DFT results

Interstitial P in Ru2Al3 (I4/mmm) (most stable site, P next to 2 Al and 4 Ru, P taken from P2 gas) was studied in r2SCAN+rVV10 on rescaled r2SCAN geometries (remark: not checked against measurements), where its energy of solution ΔE_sol (ZPE not included) equals 1.51 eV and its ΔE_sol (with r2SCAN ZPE correction) equals 1.57 eV. A Cu dopant on a N site in TaN (P-62m, hexagonal) (chemical potentials bounded by the elemental phases or spontaneous vacancy formation, competing compounds not considered) was studied in optB86b-vdW on r2SCAN geometries (remark: not checked against measurements; may not be converged with the cell's size), where its solution energy of Cu under Ta-rich conditions, relative to bulk Cu equals 4.60 eV and its solution energy of Cu under N-rich conditions, relative to bulk Cu equals 7.28 eV.